Computed values

amorphous phase of InGaZnO$_{4}$ (270 K/ps quench), O atom (bonded to 2 In and 1 Zn; 3.36 Å from the defect) at an O vacancy (charge +2; the missing O was bonded to 2 In and 1 Ga; nearest metals Ga at 2.1 Å, In at 2.4 Å, In at 2.8 Å, Ga at 3.5 Å and In at 3.8 Å) by r2SCAN meta-GGA (remark: such values missed their lab check; a learned potential made the glass; includes a lasting rearrangement of the glass) -> ¹⁷O quadrupole coupling constant (C_Q) 5.76 MHz, quadrupolar asymmetry 0.63
amorphous mixed oxide of indium, gallium and zinc in the atomic proportions 1:3:6, O atom (bonded to 1 In, 1 Ga and 2 Zn; 2.66 Å from the defect) at an O vacancy holding two H (charge 0; as two H on metals; the missing O was bonded to 1 Ga and 3 Zn; nearest metals Ga at 1.9 Å, Zn at 2.0 Å, Zn at 2.0 Å, Zn at 2.3 Å and Ga at 3.4 Å) by r2SCAN meta-GGA (remark: such values missed their lab check; a learned potential made the glass) -> ¹⁷O quadrupole coupling constant (C_Q) 3.62 MHz, quadrupolar asymmetry 0.46
amorphous InZnO_x (In/Zn = 1/1), O atom (bonded to 3 In; 2.71 Å from the defect) at an O vacancy holding one H (charge +1; as H on metal; the missing O was bonded to 1 In and 3 Zn; nearest metals Zn at 1.9 Å, Zn at 2.0 Å, Zn at 2.1 Å, Zn at 2.7 Å and In at 3.0 Å) by r2SCAN meta-GGA (remark: such values missed their lab check; a learned potential made the glass; includes a lasting rearrangement of the glass) -> ¹⁷O quadrupole coupling constant (C_Q) 4.85 MHz, quadrupolar asymmetry 0.43
amorphous InGaO_x (In/Ga = 1/1), O atom (bonded to 1 In and 2 Ga; 3.12 Å from the defect) at interstitial H (charge -1; as H on metal; nearest metals Ga at 1.5 Å, In at 1.9 Å, In at 3.1 Å, Ga at 3.2 Å and Ga at 3.2 Å) by LAK on r2SCAN geometries (remark: such values missed their lab check; a learned potential made the glass; usually not the lowest form at this charge; the sign means little, as η is near 1) -> ¹⁷O quadrupole coupling constant (C_Q) -4.25 MHz
amorphous mixed oxide of indium, gallium and zinc in the atomic proportions 4:2:3, O atom (bonded to 2 In and 2 Zn; 3.10 Å from the defect) at an O vacancy (charge 0; the missing O was bonded to 2 In and 1 Ga; nearest metals Ga at 1.4 Å, In at 1.8 Å, In at 2.3 Å, Zn at 2.7 Å and Zn at 3.4 Å) by LAK on r2SCAN geometries (remark: such values missed their lab check; a learned potential made the glass) -> ¹⁷O quadrupole coupling constant (C_Q) -1.76 MHz
amorphous mixed oxide of indium, gallium and zinc in the atomic proportions 1:3:2, O atom (bonded to 3 Ga at 1.83 to 2.07 Å), quenched sample no. 1, free of defects by LAK on r2SCAN geometries (remark: such values missed their lab check; a learned potential made the glass) -> ¹⁷O quadrupole coupling constant (C_Q) 5.02 MHz
amorphous In-Ga-Zn oxide (In:Ga:Zn = 2:1:2), O atom (bonded to 2 In and 2 Zn; 2.85 Å from the defect) at an O vacancy holding two H (charge +2; as one H on metal and a hydroxyl; the missing O was bonded to 3 In and 1 Ga; nearest metals Ga at 1.8 Å, In at 2.3 Å, In at 2.5 Å, In at 2.5 Å and Ga at 3.6 Å) by r2SCAN meta-GGA (remark: such values missed their lab check; a learned potential made the glass; the sign means little, as η is near 1) -> ¹⁷O quadrupole coupling constant (C_Q) 1.16 MHz, quadrupolar asymmetry 0.98
amorphous mixed oxide of indium, gallium and zinc in the atomic proportions 3:1:2, O atom (bonded to 3 In and 1 Ga at 1.88 to 2.28 Å), quenched sample no. 1, free of defects by HSE06 on r2SCAN geometries (remark: such values missed their lab check; a learned potential made the glass) -> ¹⁷O quadrupole coupling constant (C_Q) -3.05 MHz
amorphous InGaO_x (In/Ga = 3/1), O atom (bonded to 4 In; 2.94 Å from the defect) at an O vacancy (charge +2; the missing O was bonded to 4 In; nearest metals In at 2.4 Å, In at 2.5 Å, In at 2.6 Å, In at 3.1 Å and In at 3.2 Å) by HSE06 on r2SCAN geometries (remark: such values missed their lab check; a learned potential made the glass; includes a lasting rearrangement of the glass) -> ¹⁷O quadrupole coupling constant (C_Q) 2.48 MHz
amorphous In-Ga-Zn oxide (In:Ga:Zn = 5:1:6), O atom (bonded to 1 In, 1 Ga and 1 Zn; 3.00 Å from the defect) at an O vacancy holding one H (charge -1; as H on metal; the missing O was bonded to 1 In, 1 Ga and 1 Zn; nearest metals Ga at 1.6 Å, In at 2.2 Å, Zn at 2.9 Å, In at 3.3 Å and In at 3.5 Å) by r2SCAN meta-GGA (remark: such values missed their lab check; a learned potential made the glass; it may ionize in a larger cell; metals trap two of the electrons, and in HSE06 such forms are almost never as stable as charge +1) -> ¹⁷O quadrupole coupling constant (C_Q) 3.19 MHz, quadrupolar asymmetry 0.45
amorphous mixed oxide of indium, gallium and zinc in the atomic proportions 2:1:1, O atom (bonded to 2 In and 2 Zn; 3.28 Å from the defect) at an O vacancy (charge +2; the missing O was bonded to 4 In; nearest metals In at 2.1 Å, In at 2.5 Å, In at 2.6 Å, In at 2.7 Å and Zn at 3.6 Å) by LAK on r2SCAN geometries (remark: such values missed their lab check; a learned potential made the glass) -> ¹⁷O quadrupole coupling constant (C_Q) 2.18 MHz
amorphous Ga-Zn oxide (Ga:Zn = 5:1), O atom (bonded to 3 Ga; 3.48 Å from the defect) at an O vacancy (charge +2; the missing O was bonded to 1 Ga and 2 Zn; nearest metals Ga at 2.3 Å, Zn at 2.9 Å, Ga at 2.9 Å, Zn at 2.9 Å and Ga at 3.3 Å) by LAK on r2SCAN geometries (remark: such values missed their lab check; a learned potential made the glass) -> ¹⁷O quadrupole coupling constant (C_Q) 5.21 MHz